Simulation summary

formula	case	method	remark	Gibbs energy of the product complex relative to the separated reactants (25 °C) [kJ/mol]
the aqueous cleavage of the Si-N bond of Si(OSiH3)(NH2)2-NHSiH3 (a cluster model of silicon oxynitride) by two HF	3 further explicit waters, etchant at 1 mol/L, its parts already together, associative path	LC-ωPBE-D3(BJ)/SMD//B3LYP-D4	this method missed its lab check	-133.9
aqueous cleavage of the Si-O bond of Si(OSi(OH)3)2(OH)-OSi(OH)3 (a cluster model of SiO2) by H3PO4	3 added explicit waters, c(etchant) = 1 mol/L, along the associative path	LC-ωPBE-D3(BJ)/SMD//B3LYP-D4	this method missed its lab check	21.7
the aqueous cleavage of the Si-Si bond of Si(OH)F-Si on an edge of a ten-atom cage cut from silicon and capped with H, as on a (100) face (a cluster model of silicon) by NH2O⁻	3 further explicit waters, etchant at 1 mol/L, associative path	LC-ωPBE-D3(BJ)/SMD//B3LYP-D4	this method missed its lab check	-94.2
the aqueous cleavage of the Si-Si bond of SiH(OH)-SiH2 in the ring SiH(OH)(SiH2)5 (a cluster model of amorphous silicon) by HF2⁻	3 further explicit waters, etchant at 1 mol/L, associative path	ωB97M-V/SMD//B3LYP-D4	this method missed its lab check	-101.5
the aqueous cleavage of the Si-Si bond of SiH(OH)-SiH2 in the ring SiH(OH)(SiH2)5 (a cluster model of amorphous silicon) by HF	3 further explicit waters, etchant at 1 mol/L, associative path	r²SCAN-D4/SMD//B3LYP-D4	this method missed its lab check	-77.4
aqueous reaction Hf(OSiH₃)₂(OH)-OSiH₃ + F⁻ (Hf–O cleavage, Hf silicate cluster model)	microsolvated by 3 extra waters, 1 mol/L etchant, metal binds the entering ligand first	PBE0-D3(BJ)/SMD//B3LYP-D4	this method missed its lab check; includes the metal's uptake of water; the metal may hold too few waters; forms with a further bridge, which can be much lower, were left out	-36.6
cleavage of the Ga–N bond by aqueous HF₂⁻ in the Ga(OH)₂(H₂O)-NHGa(OH)₂(H₂O) cluster model of GaN	microsolvated by 3 extra waters, 1 mol/L etchant, metal binds the entering ligand first	ωB97M-V/C-PCM//B3LYP-D4	this method missed its lab check; includes the metal's uptake of water; the metal may hold too few waters; forms with a further bridge, which can be much lower, were left out	-61.7
H₃PO₄-mediated scission of the Si–O bond of Si(C₂H₅)(OH)₂-OSiH₃, a cluster model of a low-κ film or a silane monolayer, in water	3 added explicit waters, c(etchant) = 1 mol/L, along the associative path	ωB97M-V/C-PCM//B3LYP-D4	this method missed its lab check	26.1
Si–O bond cleavage in SiF₃-OSi(OH)₃ (a cluster model of SiO₂) by F⁻ in aqueous solution	1 further explicit water, etchant at 1 mol/L, associative path	ωB97M-V/SMD//B3LYP-D4	this method missed its lab check; with so few waters the separated reactants lie too high, so the etchant seems too reactive	-69.3
cleavage of the Ga–N bond by aqueous HF₂⁻ in the Ga(OH)F(H₂O)-NHGa(OH)₂(H₂O) cluster model of GaN	microsolvated by 3 extra waters, 1 mol/L etchant, metal binds the entering ligand first	r²SCAN-D4/SMD//B3LYP-D4	this method missed its lab check; includes the metal's uptake of water; the metal may hold too few waters; forms with a further bridge, which can be much lower, were left out	-56.3
Si-Si bond cleavage in Si(SiH₃)F₂-SiH₃ (a cluster model of silicon) by HF₂⁻ in aqueous solution	4 added explicit waters, c(etchant) = 1 mol/L, along the associative path	r²SCAN-D4/SMD//B3LYP-D4	this method missed its lab check	-130.0
the aqueous cleavage of the Si-O bond of Si(C2H5)(OH)2-OSiH3 (a cluster model of a low-k film or a silane's monolayer) by water (helped by H3PO4)	3 further explicit waters, etchant at 1 mol/L, associative path	ωB97M-V/SMD//B3LYP-D4	this method missed its lab check	39.5
aqueous Si(OH)₂F-OSi(OH)₃ + H₃PO₄ reaction (Si–O cleavage, SiO₂ cluster model)	6 added explicit waters, c(etchant) = 1 mol/L, along the associative path	LC-ωPBE-D3(BJ)/SMD//B3LYP-D4	this method missed its lab check	14.3
Si–O bond cleavage in the borosilicate glass cluster model Si(OH)₃–OB(OH)₃⁻ by aqueous H₂F₃⁻	3 added explicit waters, c(etchant) = 1 mol/L, along the associative path	PBE0-D3(BJ)/SMD//B3LYP-D4	this method missed its lab check; continuum solvation is poor at so high a charge	-13.3
the aqueous cleavage of the Si-Ge bond of Si(GeH3)3-GeH3 (a cluster model of SiGe) by water (helped by NH3)	3 further explicit waters, etchant at 1 mol/L, associative path	PBE0-D3(BJ)/SMD//B3LYP-D4	this method missed its lab check	-2.6
the aqueous cleavage of the Si-O bond of Si(OH)3-OSi(OH)3 (a cluster model of SiO2) by HF	6 further explicit waters, etchant at 1 mol/L, associative path	r²SCAN-D4/SMD//B3LYP-D4	this method missed its lab check	-10.6
Zr–O bond cleavage in Zr(OH)₃-OZr(OH)₃ (a cluster model of ZrO₂) by F⁻ in aqueous solution	1 more explicit water molecule(s), etchant 1 M, mechanism in which the metal first takes up the new group	ωB97M-V/C-PCM//B3LYP-D4	this method missed its lab check; includes the metal's uptake of water; the metal may hold too few waters; with so few waters the separated reactants lie too high, so the etchant seems too reactive; forms with a further bridge, which can be much lower, were left out	-60.3
aqueous wet-etch step in which two HF together break the Ga-O bond of the Ga₂O₃ model Ga(OH)₂(H₂O)-OGa(OH)₂(H₂O)	3 extra explicit H2O, [preassociated etchant] = 1 M, via initial coordination of the entering group to the metal	r²SCAN-D4/SMD//B3LYP-D4	this method missed its lab check; includes the metal's uptake of water; the metal may hold too few waters; forms with a further bridge, which can be much lower, were left out	-55.4
the aqueous cleavage of the Si-Si bond of Si(SiH3)2(OH)-SiH3 (a cluster model of silicon) by OH⁻	no further explicit waters, etchant at 1 mol/L, associative path	PBE0-D3(BJ)/SMD//B3LYP-D4	this method missed its lab check; with so few waters the separated reactants lie too high, so the etchant seems too reactive	-105.7
cleavage of the Si–Ge bond by aqueous OH⁻ in the SiF₃-Ge(SiH₃)₃ cluster model of SiGe	3 added explicit waters, c(etchant) = 1 mol/L, along the associative path	ωB97M-V/C-PCM//B3LYP-D4	this method missed its lab check	-157.0
silicon-germanium bond oxidation by an aqueous etchant of H₂O₂ plus HCl in the SiH(OH)₂-GeH₃ cluster used to model SiGe	nonconcerted oxidation, 3 additional explicit H₂O, 1 M preformed etchant complex	ωB97M-V/SMD//B3LYP-D4	this method missed its lab check	-471.4
germanium-silicon bond oxidation by an aqueous etchant of H₂O₂ plus HCl in the Ge(OH)₃-SiH₃ cluster used to model SiGe	nonconcerted oxidation, 3 additional explicit H₂O, 1 M preformed etchant complex	ωB97M-V/SMD//B3LYP-D4	this method missed its lab check	-438.6
aqueous Si–O hydrolysis (cluster: Si(OSiH₃)₃-OH, model for: SiO₂, reagent: H2O, assisting species: NH₃)	3 added explicit waters, c(etchant) = 1 mol/L, along the associative path	ωB97M-V/C-PCM//B3LYP-D4	this method missed its lab check	19.1
HF-mediated aqueous-phase cleavage of the Si-O bond at SiF₂-O in the ring SiF₂O(SiH₂O)₄, standing for SiO₂	3 added explicit waters, c(etchant) = 1 mol/L, along the associative path	r²SCAN-D4/SMD//B3LYP-D4	this method missed its lab check	25.7